Simulation summary

r2SCAN with spin-orbit coupling run on zinc tin antimonide (ZnSnSb2) [R3m], temperature: 300, doping: 20 finished: transport effective mass of electrons for n = 10²⁰ cm⁻³ at 300 K = 0.19 m0, transport effective mass of holes for p = 10²⁰ cm⁻³ at 300 K = 0.39 m0
r2SCAN with spin-orbit coupling run on CdGa6GeAs8 [F-43m], temperature: 300, doping: 20 finished: transport effective mass of electrons for n = 10²⁰ cm⁻³ at 300 K = 0.31 m0, transport effective mass of holes for p = 10²⁰ cm⁻³ at 300 K = 0.53 m0
r2SCAN with spin-orbit coupling run on NdNiSb [F-43m], temperature: 300, doping: 20 finished: transport effective mass of electrons for n = 10²⁰ cm⁻³ at 300 K = 0.70 m0, maximum n-type power factor at 300 K (τ = 10 fs) = 24.2 μW/(cm K²), peak thermoelectric power factor (PF) for electrons along the most favorable axis at 300 K with a constant relaxation time of 10 fs = 24.2 μW/(cm K²), transport effective mass of holes for p = 10²⁰ cm⁻³ at 300 K = 0.48 m0, p-type power factor maximised over carrier concentration at 300 K for a 10 fs scattering time = 9.7 μW/(cm K²), p-type PF_max (best axis, 300 K, τ = 10 fs) = 9.7 μW/(cm K²)